Calculated properties

[PET-OMAD-S (machine-learned potential)] ZrTaS2Te2 [P3m1], neutral V_Te defect (next to 3 Ta), vs. pure elements, 24 atoms/cell (remark: doubtful: it includes the strain energy of another functional's geometry): energy of formation = 1.60 eV
[r2SCAN+D3(BJ)-ATM] Ba2CuWO6 [I4/mmm], neutral V_O defect (6-fold site), vs. pure elements, 30 atoms/cell (remark: doubtful: it includes the strain energy of another functional's geometry): energy of formation = 3.38 eV
[rev-vdW-DF2] W3MoS3Te5 [P1], neutral W vacancy (site 1 of 3), 24-atom cell, from the pure elements (remark: doubtful: it includes the strain energy of another functional's geometry): energy of formation = 2.42 eV
[r2SCAN] CoPt9Sn2 [P4/mmm], neutral Co_Sn defect, vs. pure elements, 24 atoms/cell (remark: not the ground state): energy of formation = 1.25 eV
[MACE-MPA-0+D3(BJ) (machine-learned potential)] In2Al4P5Sb [Cm], neutral P-on-Al antisite (site 4 of 4), 36-atom cell, from the pure elements: energy of formation = 2.53 eV
[PBEsol] RuRh5Pd2 [I4/mmm], neutral Pd_Rh defect (next to 4 Pd, 6 Rh and 2 Ru), vs. pure elements, 32 atoms/cell: energy of formation = 0.08 eV
[r2SCAN] Sr2AgGa3Ge4 [P-4m2], neutral Ag_Ga defect (5-fold site), vs. pure elements, 30 atoms/cell: energy of formation = 0.03 eV
[r2SCAN+rVV10+SOC] SnSi6Ge7 [Cm], neutral V_Ge defect (site 4 of 7), vs. pure elements, 42 atoms/cell (remark: doubtful: it includes the strain energy of another functional's geometry): energy of formation = 2.26 eV